First-principles data

1. amorphous HfO2 with 6.7 OH per nm², inhibitor layer of phenylphosphonic acid (bound by PhPO3H2 + OH* → PC6H5O3* + H* + H2O), 1.19 nm² cell, 0.8 molecules per nm²: r2SCAN+rVV10 (remark: one patch of a glass that a learned potential made; the first product reacted further) mean length of the O-Hf bonds to the surface 2.05 Å, mean Bader charge of a molecule's largest adsorbed fragment -1.50 e, change in the cell's dipole moment from the uninhibited surface (positive if its positive end points outward) -0.38 e Å